Simulation summary

* gaseous Ru(C4H6)⁻, anion of: (butadiene)ruthenium: ωB97M-V//ωB97X-D3(BJ) 2S+1 (ground state) 2